RPBE//rev-vdW-DF2 run on BCl adsorbed on the Mo(111) surface (remark: the same calculation in rev-vdW-DF2 missed its lab check; some starts fell apart, so it may be short-lived) finished: formation energy E_f with respect to gaseous BH3, HCl and H2 = -1.99 eV
RPBE//rev-vdW-DF2 run on NH2/Ru(0001) with 1.9 EtCp nm⁻² preadsorbed, periodic surface cell of 1.59 square nanometres (remark: the same calculation in rev-vdW-DF2 missed its lab check on clean surfaces) finished: E_f (vs. NH3(g), H2(g)) = 0.11 eV
optB88-vdW//rev-vdW-DF2 run on CCHCO adsorbed on the Ir(111) surface (remark: the same calculation in rev-vdW-DF2 missed its lab check) finished: formation energy E_f with respect to gaseous CH4, H2O and H2 = 3.55 eV
DFT-HSE06 run on N on O's site in amorphous InGaZnO4 (cooled at 270 K/ps), at an O site originally bonded to Zn at 2.00 Å, Zn at 2.00 Å, In at 2.09 Å, Ga at 2.26 Å, Fermi level at the conduction band minimum, against ½N2 and ½O2 (remark: a learned potential made the glass; not checked against measurements, and a related check on crystals missed; one site in one model) finished: defect formation energy, q = -1 = 3.87 eV
RPBE//rev-vdW-DF2 run on TaNF adsorbed on N-terminated ε-TaN(10-11) (remark: the same calculation in rev-vdW-DF2 missed its lab check) finished: formation energy ΔEf with respect to solid tantalum and gaseous HF, NH3 and H2 = -2.49 eV
rev-vdW-DF2 run on SiH3 adsorbed on the Rh(111) surface precovered with 9.9 × 10^14 Si atoms/cm², periodic surface cell of 1.01 square nanometres (remark: this method missed its lab check on clean surfaces) finished: E_f (vs. SiH4(g), H2(g)) = -0.79 eV
rev-vdW-DF2 run on MoO2(HCl)(NH2)(ads) on β-Mo2N(001) (Mo/N-term.) (remark: this method missed its lab check; a bond is so stretched that an adsorbate may be little more than its pieces; some starts fell apart, so it may be short-lived) finished: formation energy relative to Mo(s), HCl(g), NH3(g), H2O(g) and H2(g) = -3.39 eV
HISS run on N_O defect in a-In-Ga-Zn-O with a cation ratio of In:Ga:Zn = 2:2:1, O site originally coordinated by Ga (1.86 Å) and two In (2.09, 2.23 Å), EF at the CBM, referenced to ½N2 and ½O2 (remark: a learned potential made the glass; not checked against measurements, and a related check on crystals missed; a single hole may be bound too weakly; one site in one model) finished: defect formation energy, q = 0 = 4.54 eV
optB88-vdW//rev-vdW-DF2 run on SiF2N(CH3)2* on the Si-terminated hexagonal MoSi2(10-11) surface (remark: the same calculation in rev-vdW-DF2 missed its lab check) finished: formation energy with respect to gaseous CH4, NH3, SiH4, HF and H2 = -2.63 eV
DD-PBE0 run on O2 molecule at an interstitial site in amorphous InGaZnO with an In:Ga:Zn ratio of 1:3:6, site beside a cavity, triplet O2 when q = 0, no metal–O bond at either end, n-type limit with EF at the CBM, vs. O2 gas (remark: a learned potential made the glass; not checked against measurements, and a related check on crystals missed; without dispersion; one site in one model; includes a lasting rearrangement of the glass) finished: defect formation energy, q = -2 = -2.30 eV
optB88-vdW//rev-vdW-DF2 run on N(CH3)2 adsorbate on a Sc/Si-terminated ScSi(010) slab (bulk axes c < a < b) (remark: the same calculation in rev-vdW-DF2 missed its lab check) finished: formation energy E_f with respect to gaseous CH4, NH3 and H2 = 0.58 eV